DFT results

Crystal	Space group	measured	Theory	Result
YPt7P2	I4/mmm	-	r2SCAN	real part of the dielectric constant at a wavelength of 633 nm 6.2; imaginary part of the relative permittivity at 633 nm 24
ZrTaFeRu	P4mm	-	r2SCAN	reflectivity for light of wavelength 450 nm 52 %; reflectivity for light of wavelength 550 nm 54 %; reflectivity for light of wavelength 633 nm 53 %; reflectivity for light of wavelength 650 nm 53 %
La2Ir2Ga	C2/c	-	r2SCAN	ε2^inter(0.5 eV) 71; ε2^inter(0.75 eV) 46; ε2^inter(1 eV) 34; ε2^inter(1.25 eV) 31; ε2^inter(1.5 eV) 25; ε2^inter(2 eV) 18
ordered Hf2Sn0.5Ge0.5	P4/mcc	-	r2SCAN	real part of the dielectric constant at a wavelength of 633 nm 5.3; imaginary part of the relative permittivity at 633 nm 15
BaAlTaO5	C2/c	-	r2SCAN	electric field gradient Vzz at Ba 19.2 ×10²¹ V/m²; asymmetry parameter η of the Ba EFG tensor 0.33; Ba quadrupolar coupling constant CQ (absolute value) 110 MHz; highest NQR transition frequency for Ba 55.9 MHz; electric field gradient Vzz at Al -0.65 ×10²¹ V/m²; asymmetry parameter η of the Al EFG tensor 0.58
Zr4Rh3Au	Imm2	-	r2SCAN	shear modulus G 35.9 GPa; Young's modulus (Y) 100 GPa; negative ratio of transverse to axial strain 0.39; density 9.67 g/cm^3; bulk modulus (K) 153 GPa; elastic anisotropy (universal index) 1.7
baryte (BaSO4)	-	refractive index 1.636 (barite), size of the birefringence 0.012 (baryte, single crystal, at 589 nm)	r2SCAN shifted to the HSE06 gap	RI (long-wavelength limit) 1.67; ion-clamped dielectric constant 2.78; index of refraction at 589 nm 1.68; double refraction at long wavelengths 0.019; birefringence (λ = 589 nm) 0.020; Abbe no. 79
ZrTaN3	Pnma	-	r2SCAN shifted to the HSE06 gap	calculated energy difference ΔE (absorption onset minus band gap) 0.16 eV; direct absorption onset at α = 10 μm⁻¹ 1.23 eV; coefficient of direct absorption for 589 nm light 19 per μm; theoretical maximum power conversion efficiency of a 0.5 μm thick solar cell from direct absorption 11.4 %